Calculated properties

B4 zinc oxide, V_{O}–Cu_{Zn} pair, charge +2, spin 1/2, about Cs symmetry, nucleus: Zn with 4 O at 1.95 to 2.01 Å, 3.15 Å from the atom with the most spin, mean of 2 alike
functional: r2SCAN on HSE06 geometries
remark: the isotropic part lacks core polarization
a_iso(⁶⁷Zn): -1.16 MHz
axial component (A∥ − A_iso)/2 of the ⁶⁷Zn hyperfine tensor: 1.22 MHz

IGZO in P2/m, monoclinic, N_{O}–Li_{Zn} pair, Ga and Zn ordered in rows, charge +1, spin 1/2, on the O site with 2 Ga and 2 Zn at a mean 2.03 Å, about C1 symmetry, nucleus: Zn with 4 O at 1.95 to 2.21 Å, 2.34 Å from the atom with the most spin
functional: DFT-HSE06
remark: this charge is never the stable one; the isotropic part lacks core polarization
a_iso(⁶⁷Zn): 9.28 MHz
axial component (A∥ − A_iso)/2 of the ⁶⁷Zn hyperfine tensor: 3.67 MHz

diamond cubic silicon in Fd-3m, cubic, Zn_{Si}–As_{Si} pair, charge 0, spin 1/2, about Cs symmetry, nucleus: Zn with 3 Si at 2.34 to 2.42 Å and 1 As at 2.45 Å, part of the defect, 2.41 Å from the atom with the most spin
functional: DD-PBE0 on HSE06 geometries
remark: the isotropic part lacks core polarization
a_iso(⁶⁷Zn): -13.7 MHz
axial component (A∥ − A_iso)/2 of the ⁶⁷Zn hyperfine tensor: 9.04 MHz